Simulation summary

Q: What does HSE06 give for Cs1 K1 Pd1 Se2 (Pmmn)?
A: The calculated smallest direct gap is 2.46 eV.